{"formula": "ZnInGaO4", "sg": "R3m", "case": "Sn on Zn's site, ordered model, charge +2", "xc": "r2SCAN meta-GGA", "off-center displacement of Sn [angstrom]": 0.07}
{"formula": "F-43m SiGe host with aluminum incorporated at 3.7% of the germanium lattice positions (8.7×10²⁰ cm⁻³)", "case": "ordered alloy, periodically repeated neutral dopants, lattice constants fixed at the undoped r2SCAN values, no SOC", "xc": "HSE06 on r2SCAN geometries", "remark": "not checked against measurements", "Fermi level position below the valence band maximum of the undoped host at the same hole concentration with a jellium background [eV]": 0.334}
{"formula": "Mo(CO)2 on Mo(321)", "xc": "rev-vdW-DF2", "remark": "this method missed its lab check", "E_f (vs. Mo(s), CH4(g), H2O(g), H2(g)) [eV]": 1.08}
{"formula": "non-crystalline Al2O3 with 7.2 surface OH groups per square nanometer", "case": "reaction O-H* + MoCl5 → O-MoCl4* + HCl at a full inhibitor layer of pivalic acid (bound by tBuCOOH + OH* → C5H9O2* + H2O; 3.6 per nm²), cell footprint 1.11 nm²", "xc": "rev-vdW-DF2//r2SCAN+rVV10", "remark": "not checked against measurements; from a constrained structure, not a true saddle; one patch of a glass that a learned potential made; the slab has a lower form", "TS energy relative to separated reactants [eV]": 4.23, "activation energy from the adsorbed state [eV]": 4.59, "ΔETS = ETS(with inhibitor) − ETS(without inhibitor), best site on each surface [eV]": 5.24}
{"formula": "Co", "sg": "P63/mmc", "case": "cleavage along a (0001) plane doped with Mo at Co sites, Γ_Mo = 4.78 nm⁻² (1 per 4 primitive 2D cells), cell charge q = 0, cleaved between atomic planes spaced by 1.98 Å", "xc": "r2SCAN+rVV10 on rescaled PBEsol geometries", "remark": "not checked against measurements", "relaxed work of separation W_sep (both surfaces combined) [J/m²]": 5.12}
{"formula": "M-phase (P21/c) ZrO2 (-111) film with 5 layers of metal ions and vacuum on both sides", "case": "4 substitutional (NH)_O per 44 Å² of each surface", "xc": "r2SCAN+rVV10", "remark": "not checked against measurements", "mean cation–anion bond length in cation layer 1 (numbered from the surface, average of the two faces) [angstrom]": 2.170, "mean cation–anion bond length in cation layer 2 (numbered from the surface, average of the two faces) [angstrom]": 2.146, "mean cation–anion bond length in cation layer 3 (numbered from the surface, average of the two faces) [angstrom]": 2.141}
{"formula": "gas-phase reaction ZnCl(NCO) → ZnCl + NCO", "xc": "a collision-limit estimate on PBE0-D3(BJ)", "remark": "not checked against measurements", "log10 k∞ (s⁻¹), upper bound, 200 °C": -27.4, "log10 k∞ (s⁻¹), upper bound, 300 °C": -19.5, "log10 k∞ (s⁻¹), upper bound, 400 °C": -14.0}
{"formula": "bare β-Si3N4(0001)", "case": "Si atom (in Cl3Si; bonded to 3 Cl, and to N of the surface) of reacted SiCl4 (split into Cl3Si (on N and Si) and Cl (on Si)), coverage 0.67 per nm²", "xc": "PBEsol ΔSCF on r2SCAN+rVV10 geometries", "remark": "its lab check passed, but had no case like this; the surface is metastable, as it has a lower form; other products may be lower", "binding energy Eb of the silicon 2p3/2 level with respect to the vacuum level of the surface without adsorbates (calibrated to one measured line) [eV]": 109.04, "silicon 2p3/2 core-electron binding energy shift (ΔCEBE) from the same level in the substrate [eV]": 2.31}
{"formula": "reaction Ru(cymene)(chd)* → Ru(cyclo[C(CH(CH3)2)CHCHC(CH2)CHCH])(chd)* + H* on Ru(0001) precovered with 0.6 cymene per nm²", "case": "1.59 nm² cell, chd: 1,3-cyclohexadiene, cymene: p-cymene", "xc": "harmonic transition-state theory on rev-vdW-DF2", "remark": "this method missed its lab check on clean surfaces' barriers; any barrier to entering the layer is left out; may be too fast, as any rise to the separated fragments isn't counted", "log10 γ (reaction probability per gas-phase collision with the surface, no blocking by the layer, 300 °C)": 0.0}
{"formula": "Si-I", "case": "H_i–Zn_Si pair, μ_tot(q = 0) = 1 μB, μ_tot(q = -1) = 0 μB", "xc": "HISS", "remark": "such values missed their lab check", "energy released on relaxing charge state 0 from the equilibrium geometry of charge state -1 to its own [eV]": 0.16, "S (q = 0, from the q = -1 geometry)": 6.7, "effective vibrational quantum ħΩ at charge 0 along the generalized coordinate Q between charge states 0 and -1 [meV]": 24, "energy released on relaxing charge state -1 from the equilibrium geometry of charge state 0 to its own [eV]": 0.21, "S (q = -1, from the q = 0 geometry)": 7.0, "effective vibrational quantum ħΩ at charge -1 along the generalized coordinate Q between charge states 0 and -1 [meV]": 30}
{"formula": "near-interfacial V_O defect with one N atom added, a-Al2O3 on a-InGaZnO4", "case": "within non-crystalline Al2O3, 0.6 Å from interface no. 1", "xc": "HSE06 hybrid DFT", "remark": "one site in one model", "net spin polarization N↑ − N↓ in charge state +2 [μB]": 1, "shortest bond length of the N atom, to O, charge state +2 [angstrom]": 1.321, "intrinsic atomic orbital charge, N atom, q = +2 [e]": -0.28, "maximum Hirshfeld spin moment on a single atom (N), charge state +2 [μB]": 0.61}
{"formula": "baddeleyite-type HfO2", "case": "Co_i, charge +1, spin 1, about Ci symmetry, nucleus: O with 1 Co at 2.00 Å and 3 Hf at 2.09 to 2.17 Å, 2.0 Å from the atom with the most spin, mean of 2 alike", "xc": "HSE06 hybrid DFT", "isotropic hyperfine parameter a for ¹⁷O [MHz]": -13.1, "¹⁷O dipolar hyperfine coupling T (A∥ = a_iso + 2T) [MHz]": -3.06, "oxygen-17 quadrupole coupling constant (QCC) [MHz]": -1.70, "ηQ": 0.73, "site spin magnetisation (Voronoi-cell integration) [electrons]": 0.030, "s contribution to the site's PAW-sphere spin magnetisation [electrons]": 0.003}
{"formula": "alpha-quartz SiO2", "sg": "P3221", "case": "V_Si–Zr_Si pair, charge -1, spin 1/2, about C1 symmetry, nucleus: O with 1 Si at 1.59 Å and 1 Zr at 2.10 Å, part of the defect, 2.66 Å from the atom with the most spin", "xc": "PBEsol on HSE06 geometries", "isotropic hyperfine parameter a for ¹⁷O [MHz]": -6.88, "¹⁷O dipolar hyperfine coupling T (A∥ = a_iso + 2T) [MHz]": -8.14, "oxygen-17 quadrupole coupling constant (QCC) [MHz]": -3.23, "site spin magnetisation (Voronoi-cell integration) [electrons]": 0.051}
{"formula": "W (110), bare", "case": "reaction [C4H12NSi]* + Mo(NtBu)2(NMe2)2 → NMe2* + [C4H12NSi]Mo(NtBu)2(NMe2)* (Mo(NtBu)2(NMe2)2 = bis(tert-butylimido)bis(dimethylamido)molybdenum) at a full inhibitor layer of bis(dimethylamino)dimethylsilane (bound by SiMe2(NMe2)2 → SiC4H12N* + C2H6N*; 1.3 per nm²), cell footprint 1.48 nm²", "xc": "r2SCAN+rVV10", "shorter reacting Mo–N bond distance at the saddle point [angstrom]": 2.38, "TS Mo···N distance, longer reacting contact [angstrom]": 2.71, "d(N–W) of the reacting pair at the TS [angstrom]": 2.61}
{"formula": "the gas-phase reaction SiBr3CH3 → SiBr2CH2 + HBr", "xc": "rev-vdW-DF2//PBE0-D3(BJ)", "remark": "the same calculation in ωB97M-V missed its lab check on main-group barriers; the saddle lies below the separated products", "activation enthalpy at 298 K (one step) [kJ/mol]": 282.2}
{"formula": "PO* → O* + P* on Al-terminated γ-TiAl(110)", "xc": "harmonic transition-state theory on r2SCAN+rVV10//rev-vdW-DF2", "remark": "the same calculation in rev-vdW-DF2 missed its lab check on barriers; the slab's lower magnetic state isn't used", "log10 of the forward rate constant in s⁻¹ at 200 °C": 12.5, "log10 of the forward rate constant in s⁻¹ at 300 °C": 12.6, "log10 of the forward rate constant in s⁻¹ at 400 °C": 12.6, "log10 of the reverse rate coefficient in s⁻¹ per surface site at 300 °C, for unit coverages of the reacting species": -6.4}
{"formula": "wurtzite GaN with Yb on 16.7% of the cation sites", "case": "stress-free, one quasi-random Ga40Yb8N48 cell, single domain", "xc": "HSE06 hybrid DFT", "remark": "not checked against measurements", "elastic stiffness constant C11 [GPa]": 301, "elastic stiffness constant C12 [GPa]": 132, "elastic stiffness constant C13 [GPa]": 113, "elastic stiffness constant C33 [GPa]": 291, "elastic stiffness constant C44 [GPa]": 83}
{"formula": "amorphous indium gallium zinc oxide with an atomic ratio of In:Ga:Zn = 2:1:3", "case": "In atom (bonded to 5 O; 3.24 Å from the defect) at an O vacancy holding one H (charge -1; as H on metal; the missing O was bonded to 2 In and 2 Zn; nearest metals Zn at 1.9 Å, In at 1.9 Å, Zn at 2.3 Å, In at 2.6 Å and Zn at 3.7 Å)", "xc": "HSE06 on r2SCAN geometries", "remark": "such values missed their lab check, which had only other elements; a learned potential made the glass; it may ionize in a larger cell; metals trap two of the electrons, and in HSE06 such forms are almost never as stable as charge +1", "C_Q (e²qQ/h) of ¹¹⁵In [MHz]": -304}
{"formula": "Ruddlesden-Popper Ba2TiO4", "case": "(001) film at +2% biaxial strain, space group Cmcm, the ideal Ruddlesden-Popper cell's axes a ≤ b", "xc": "DFT (PBEsol)", "remark": "the same calculation in PBEsol on the r2SCAN+rVV10 structure missed its lab check", "clamped-ion permittivity ε∞,a": 4.97, "ε∞ (E ∥ b)": 4.97, "high-frequency dielectric constant along c": 5.00}
{"formula": "amorphous indium gallium zinc oxide with an atomic ratio of In:Ga:Zn = 2:2:1", "case": "O atom (bonded to 2 In and 1 Ga at 1.97 to 2.21 Å), defect-free quenched configuration #5", "xc": "LAK on r2SCAN geometries", "remark": "such values missed their lab check; a learned potential made the glass", "NQCC C_Q for ¹⁷O [MHz]": 1.36}
{"formula": "gaseous tBuI⁺", "case": "doublet, cation of: tert-butyl iodide", "xc": "ωB97X-D3(BJ)", "zero-point vibrational energy (ZPVE) [eV]": 3.294}
{"formula": "amorphous GaZnO_x (Ga/Zn = 1/2)", "case": "O atom (neighbours Ga at 1.79 Å (which has 3 O), Zn at 1.94 Å (4 O), Zn at 1.97 Å (4 O); 2.81 Å from the defect) at an O vacancy (charge +1; the missing O was bonded to 1 Ga and 3 Zn; nearest metals Ga at 1.6 Å, Zn at 2.0 Å, Zn at 2.2 Å, Zn at 2.3 Å and Zn at 3.2 Å)", "xc": "r2SCAN meta-GGA", "remark": "not checked against measurements; a learned potential made the glass; this form is never the stable one in HSE06", "oxygen-17 isotropic hyperfine coupling (HFC) [MHz]": -35.4, "smallest-magnitude principal value of the ¹⁷O hyperfine tensor [MHz]": -19.6, "¹⁷O hyperfine principal value (intermediate in magnitude) [MHz]": -19.9, "principal ¹⁷O HFCC (largest in magnitude) [MHz]": -66.6}
{"formula": "the gas-phase dissociative electron attachment e⁻ + RhH2Cl → RhHCl⁻ + H", "xc": "r2SCAN-D4//ωB97X-D3(BJ)", "remark": "not checked against measurements; a species has a lower, rearranged form", "thermochemical onset at 0 K [eV]": 0.68}
{"formula": "reaction 3/2 [RhCl(CO)2]2(g) + 11 SiH3Cl(g) → Rh3Si4(s) + 7 SiCl2(g) + 6 CO(g) + 33/2 H2(g)", "xc": "ωB97M-V with measured sublimation enthalpies and rev-vdW-DF2's formation energy of the solid", "remark": "this method missed its lab check", "reaction enthalpy at 298 K [eV]": 3.48}